At the r²SCAN level, yttrium gallium oxide (Y₃GaO) (Pm3̄m) shows an Y-site V_zz of -5.88 ×10²¹ V/m², a η_Q(Y) of 0.00, a Ga-site V_zz of 0.00 ×10²¹ V/m² and an O-site V_zz of 0.00 ×10²¹ V/m².
According to r²SCAN, Pd₄Au₅Ga intermetallic (C2/m) has a single-crystal elastic constant C44 of 60.9 GPa, a single-crystal elastic constant C55 of 30.9 GPa, a single-crystal elastic constant C66 of 41.2 GPa, a single-crystal elastic constant C15 of 15.3 GPa, a single-crystal elastic constant C25 of 14.1 GPa and a single-crystal elastic constant C35 of -17.1 GPa.
At the r²SCAN level, Ba₃AgTl₂ intermetallic (Cmmm) shows an imaginary part of the dielectric constant due to interband transitions at 3 eV of 6.6 and an imaginary part of the dielectric constant due to interband transitions at 5 eV of 3.5.
According to r2SCAN+U, TlAc2CoO6 (P4mm) has an E_form of -2.30 eV/atom.
At the r²SCAN level, barium zinc phosphide (BaZn₂P₂) (Pnma) shows a m*_DOS (electrons) of 0.50 m0, an effective density of states for electrons at room temperature of 9e+18 cm⁻³, a spacing of the two lowest CBs of 0.53 eV, a valence-band hole effective mass of 0.49 m0, a hole density-of-states effective mass of 0.56 m0 and a N_V (300 K) of 1.1e+19 cm⁻³.
At the r²SCAN level, YNiRh₂Ga₄ intermetallic (R3̄m) shows an average Bader charge of Y of 1.67 e, an average Bader charge of Ni of -0.18 e, an average Bader charge of Rh of -1.00 e and an average Bader charge of Ga of 0.13 e.
According to r2SCAN+rVV10, copper mercury iodide (P4̄2m) has a bulk elastic modulus of 26 GPa.
At the r²SCAN level, Sc₂MnNi₉ intermetallic (P4/mmm) shows a V/N of 12.0 Å^3/atom.
According to r²SCAN, YNi₅Al₇ intermetallic (Imm2) has a shear modulus G of 92.4 GPa, a Young's modulus of 227 GPa, a Poisson's ratio of 0.23, a mass per unit volume of 5.30 g/cc, a bulk modulus B of 141 GPa and a universal anisotropy index A^U of 0.19.
According to r2SCAN+U, Cr₅P₄O₁₆ (P1̄) has a μ_0M_s of 0.16 T.
According to r2SCAN+U, aluminum chromium tungsten oxide (AlCrWO₆) (P3̄1c) has an E_form of -2.50 eV/atom.
At the r²SCAN level, iron gallium boride (Fe₃GaB) (C2/m) (remark: metallic, and in good metals electrons carry most of the heat) shows a Pugh ratio (K/G) of 2.09, a P-wave velocity V_P of 5.99 km s⁻¹, a v_t of 3.24 km s⁻¹, an average sound velocity of 3.61 km s⁻¹, a Debye temperature T_D of 483 K and a lower limit of lattice thermal conductivity of 1.4 W/m-K.
According to r2SCAN+rVV10, C₃₂H₂₄N₂O₂ (P1̄) has a m_e* at 6° from [011] of 2.2 m0, a m_e* at 22° from [011̄] of 15 m0 and an electron mass in a direction 22° away from the perpendicular to the b–c plane of 26 m0.
At the r²SCAN level, La₄IrPtAg₂ intermetallic (P2/m) shows a width of the hyperbolic region of 0.00 eV and a ⟨ε_2^inter⟩ (800–2500 nm) of 38.
According to r²SCAN, La₃AgZn₂ intermetallic (P4/mmm) has a slope of ln(magnetic moment) vs. ln(volume) of -0.87 and a bulk modulus B of 50.6 GPa.
At the r²SCAN level, Tl3Cu2F7 (I4/mmm) shows an E_form of -1.89 eV/atom.
At the r²SCAN level, ZrHfAmKO₆ (Cm) shows an electron effective mass along the b axis of 17 m0, a m_e* at 4° from the ab-plane normal of 18 m0 and an effective electron mass at 4° to the a direction of 47 m0.
According to r²SCAN, Ca2RhC2 (P-3m1) has a Drude plasma frequency of 3.31 eV, a Fermi velocity v_F (rms) of 4.51 ×10⁵ m/s, a λ × ρ_0 of 22.5 ×10⁻¹⁶ Ω m², a smallest intraband plasma frequency of 2.22 eV, a largest principal plasma frequency of 4.78 eV and a best-axis ρλ of 12.0 ×10⁻¹⁶ Ω m².
According to r²SCAN, Mg₂RhIrSn₄ intermetallic (Amm2) has a n(Rh 4d) per atom summed over filled states of 8.6, a centre of gravity of the occupied Rh 4d states with respect to the Fermi energy of -2.77 eV, a n(Ir 5d) per atom summed over filled states of 8.3, a centre of gravity of the occupied Ir 5d states with respect to the Fermi energy of -2.92 eV, a n(Sn 5s) per atom summed over filled states of 1.4 and a centre of gravity of the occupied Sn 5s states with respect to the Fermi energy of -7.89 eV.
At the r²SCAN level, La5Cu2Al (I4/mcm) shows a μ_0M_s of 0.038 T and a DOS spin polarization at E_F of 5 %.
According to r²SCAN, silver ruthenium vanadium oxide (AgRuVO₆) (C2/c) has an energy above hull (E_hull) of 66 meV/atom, a cohesive energy of 4.80 eV/atom and a mass per unit volume of 5.76 g/cc.
According to r2SCAN+U, uranium vanadium oxide (UV₂O₆) (P4₂/mnm) has a shortest V–O bond length of 1.98 angstrom and a shortest U–O bond length of 2.06 angstrom.
According to r²SCAN, LaFe2Al9 (I41/amd) has a La-site V_zz of -6.92 ×10²¹ V/m², a η_Q(La) of 0.00, a modulus of the lanthanum nuclear quadrupole coupling e²Qq/h of 34.5 MHz, a highest-frequency La NQR line of 7.39 MHz, a Fe-site V_zz of 3.78 ×10²¹ V/m² and a η_Q(Fe) of 0.44.
According to r²SCAN, Sr2Rh4InSb3 (P-4m2) has a V/N of 22.0 Å^3/atom.